DFT results

We ran r2SCAN+rVV10 on the (102) facet of BeMgSe2 (#122) and found that its ionization energy is 6.3 eV.

When YNaSe2 (#59) is calculated with r2SCAN, the volume is 26 Å³/atom.

When Nb3Se2 (#139) is calculated with optB86b-vdW, the barrier to sliding is 5.25 meV/Å² and the barrier to sliding, at the harder gap if there are two is 5.25 meV/Å².

When the (121) facet of brookite TiO2 is calculated with r2SCAN, the surface energy is 1.0 J/m2. As measured, TiO2 (brookite, Pbca) has a mean surface energy of 1 J/m² (calorimetry).